Calculated properties

(101) face of alpha-cristobalite (SiO2) bearing 4.9 OCH3 groups per square nanometer, surface O atom (bonded to 2 Si; 2.7 Å below the surface's top heavy atom; one of 16 alike)
functional: HSE06 ΔSCF on r²SCAN+rVV10 geometries
remark: its lab check passed, but had no case like this
O 1s core ionization energy (vacuum-level reference, calibrated using one measured peak): 536.94 eV
O 1s binding energy shift relative to the substrate peak: 0.14 eV